{"formula": "AgAu3In4N4I4", "sg": "C2", "xc": "GGA-PBE", "formation energy referenced to the I212121 phases of AgInNI and AuInNI [meV/atom]": -2.011}